Computed values

compound & system & theory & remark & ΔE$_f$ at the gate-electrode Fermi level, O$_2$ molecules as reference [eV] & oxygen scavenging energy of this site, with the O ending as an interstitial in the electrode interior (negative = favorable) [eV] & segregation energy of this site's O to the nearer interface (negative = segregation favored) [eV] \\
\hline
an O vacancy in a stack of monoclinic HfO2(010) between Mo(110) electrodes & 6.2 Å from the electrode's outer plane at interface 1, in the monoclinic HfO2, at a site bonded to 3 Hf, 9.4×10¹³ per cm² & r2SCAN & one site in one model; only metastable here; not checked against measurements & 6.70 & 5.92 & 2.01 \\